Simulation summary

crystal & symmetry & case & method & result \\
\hline
Cr$_2$Cu$_2$SbS$_6$ & C2/m & - & r2SCAN+rVV10 & E$_{form}$ -0.6 eV atom⁻¹ \\
FePt$_3$Cu$_4$ & P$\bar{1}$ & - & DFT (r2SCAN) & volume 13 A^3/atom \\
CaMgGa$_2$(110) surface & Fm$\bar{3}$m & 4.9 Å slab & DFT (r2SCAN) & E$_{surf}$ 0.6 J/m^2 \\
NbMo$_2$Pt$_2$Si$_6$ & Cm & - & HSE12s & calculated electronic band gap 0.0 eV \\
CaPtH4 & Immm & (100) surface, 5.8 Å film & HISS+SOC & calculated lowest direct bandgap 2.553 eV \\
Ti$_2$VPd$_9$ & P4/mmm & neutral palladium vacancy defect ($\mathrm{Va_{Pd}}$) (site 4 of 4), 48-atom supercell, referenced to the pure elements & DFT (PBEsol) & defect formation enthalpy ΔH$_f$ 2.3 eV \\
MgVI$_4$ & P2/m & - & HSE06+D3 & calculated electronic band gap 3.5 eV \\
Ti$_2$Ni & - & (101) film, thickness ≈ 14 Å, indexed as {310} in the underlying cubic cell, Nb substituted for the outermost Ti & hybrid DFT (HSE06) & calculated electronic band gap 0.0 eV \\